Ta$_{3}$HfW$_{2}$ (P4/mmm) | DFT-r2SCAN | wavenumber of the lowest-lying optical phonon at the Brillouin zone centre (negative if imaginary) 54.20 cm-1